- gaseous Zn(MeCp)2, name: bis(methylcyclopentadienyl)zinc: G0W0@ωB97X-D3(BJ)//ωB97X-D3(BJ) (remark: not checked against measurements) binding energy of occupied level 20 (counted from the highest, with levels of like energy grouped) 17.0 eV, binding energy of occupied level 21 (counted from the highest, with levels of like energy grouped) 17.2 eV, binding energy of occupied level 22 (counted from the highest, with levels of like energy grouped) 17.7 eV, binding energy of occupied level 23 (counted from the highest, with levels of like energy grouped) 18.1 eV, binding energy of occupied level 24 (counted from the highest, with levels of like energy grouped) 20.9 eV, binding energy of occupied level 25 (counted from the highest, with levels of like energy grouped) 21.5 eV
- clean Mo(110) surface, band of the C-O stretch of O bonded to C and two Mo (the higher in wavenumber of 2 such; one mode per cell) at the reacting site after the step CoCp(CO)2 → Co(C5H5)(CO)* + CO*, slab model with a cell area of 1.1 nm²: r²SCAN+rVV10 (remark: the product may have lower forms) mean length of the stretching bonds 1.271 Å, Cartesian force constant between the bond's two atoms (along the bond) 42.1 eV/Å²
- near-interface Si dangling-bond defect (two Ge neighbors, one Si neighbor) in HfO<sub>2</sub>/SiO<sub>2</sub>/strained Si<sub>0.75</sub>Ge<sub>0.25</sub>(001) (lattice-matched in plane to Si), 0.6 Å into the Si0.75Ge0.25 from interface 4, the lower (001) face of Si0.75Ge0.25 against SiO2, total charge 0, reaction: Si• + H2 → Si-H + H: HSE (remark: one path at one site in one model; an end point may not be fully relaxed; this method missed its lab check) reaction energy from separated reactants to separated products 1.21 eV
- interfacial N dangling bond backed by two Ga and one Al, with F added, in SiO<sub>2</sub> on the polar faces of Al<sub>0.25</sub>Ga<sub>0.75</sub>N, at a depth of 1.1 Å in Al<sub>0.25</sub>Ga<sub>0.75</sub>N, measured from interface 2 between its N face (000-1) and SiO<sub>2</sub>: HSE (remark: one site in one model; the site was built around H, so may be tight; a lower structure may be missing; the passivant doesn't stay bonded at the defect; the defect moves or rebonds away from this site; not checked against measurements) binding energy (positive if bound) relative to interstitial F 4.8 Å into the Al0.25Ga0.75N (Fermi level at the CBM of Al0.25Ga0.75N) 0.43 eV
- gaseous ZnMe(CH2SiMe3), name: methyl(trimethylsilylmethyl)zinc: G0W0@ωB97X-D3(BJ)//ωB97X-D3(BJ) (remark: not checked against measurements) binding energy of occupied level 14 (counted from the highest, with levels of like energy grouped) 21.9 eV, binding energy of occupied level 15 (counted from the highest, with levels of like energy grouped) 22.9 eV
- β-ZrF<sub>4</sub>(100) with one extra ZrF<sub>4</sub> unit, reaction Zr(NMe2)3* + F* + Ga(NMe2)3(g) → Zr(NMe2)4* + GaF(NMe2)2(g) at the added Zr atom (originally bonded to 6 F), in-plane supercell area: 1.54 nm2: rev-vdW-DF2//r²SCAN+rVV10 (remark: not checked against measurements; a state may be metastable) reaction energy of the ligand's uptake 0.91 eV
- sapphire (aluminum(III) oxide), Al-site Be, charge +2, spin 3/2, about C3 symmetry, nucleus: Al with 6 O at 1.85 to 1.97 Å, 3.41 Å from the atom with the most spin, mean of 3 alike: HSE quadrupole coupling eQVzz/h of ²⁷Al 1.95 MHz, field-gradient asymmetry η 0.68, net spin on the atom (in its Voronoi cell) 0.000 electrons, net s spin on the atom (in its PAW sphere) -0.001 electrons, net p spin on the atom (in its PAW sphere) -0.001 electrons
- Al2O3 on Ga-terminated GaAs(001), Ga atom (bonded to 1 O at 1.82 Å and 2 As at 2.37 to 2.38 Å; 0.0 Å from the defect's centre; 0.9 Å into the GaAs from the interface) at a Ga dangling bond (backed by two As and one O) (charge +1; 0.9 Å into the GaAs from the interface) in a stack: HSE06 ΔSCF (remark: atoms' shifts narrowly missed their lab check; one small model of the interface) core-level Ga 2p binding-energy shift (relative to the same atom without the defect) 1.19 eV
- Pca2_1 ZrO<sub>2</sub> (001) slab in vacuum (6 cation layers), bulk P ∥ c, 1×2 cell, 1 × [OH⁻(ads) on the +P face, H⁺(ads) on the −P face] per 53 Å² cell: HSE06 on r²SCAN+rVV10 geometries (remark: not checked against measurements; includes the effect of the field from its faces' net charge; rough, as the bare film leaves this phase) energy change from the bare film (per pair of charges put on the faces, taking up H2O, negative if favorable) 0.399 eV
- Ti2CN (I41/amd), Ir migration by the vacancy mechanism, an ordered alloy, on Ti's site, paired with a vacancy of Ti: PBEsol on r²SCAN geometries (remark: not checked against measurements) solute-vacancy binding energy (positive if they attract) 0.40 eV
- α-cristobalite SiO<sub>2</sub>(101) slab with 4.9 single Si–OH groups per square nanometer of surface, reaction Y-O-H* + SiH3(NiPr2) → Y-O-SiH3* + HNiPr2 (next cycle's ligand exchange; following O-H* + YCp3 → O-Y(C5H5)2* + CpH and then O-Y(C5H5)2* + H2O → O-Y(C5H5)(OH)* + CpH and then O-Y(C5H5)(OH)* + H2O → O-Y(OH)2* + CpH; the grafted Y is bonded to three O and one OH of the surface), computational cell spanning 1.63 nm^2: r²SCAN+rVV10 (remark: not checked against measurements; a surface group had already gained or lost an atom, unlike in the equation; the reference surface relaxed to a lower form; the starting fragment isn't quite the equation's) adsorption energy before reaction (negative if bound) -0.92 eV, reaction energy (from the separated reactants to the separated products) -0.95 eV, reaction energy (from the separated reactants to the adsorbed products, before desorption) -1.43 eV, desorption energy of the gaseous product 0.47 eV
- 4-layer GaS stack in AbbA BccB CaaC AccA stacking order, stacking written from the bottom layer up, anion sites capitalized: r²SCAN+rVV10 (remark: not checked against measurements) valence band maximum relative to the vacuum above (at 0.07 of the way from Γ to K) -5.977 eV, share of the valence band maximum on layer 1 from the bottom 13 %, share of the valence band maximum on layer 2 from the bottom 37 %, share of the valence band maximum on layer 3 from the bottom 37 %, share of the valence band maximum on layer 4 from the bottom 13 %, conduction band minimum relative to the vacuum above (at M) -3.901 eV